Simulation summary

| Crystal | Space group | Method | Average volume per atom [Å³ per atom] |
|---|---|---|---|
| Ca2MgRh4Ge3 | P-4m2 | r²SCAN | 18.0 |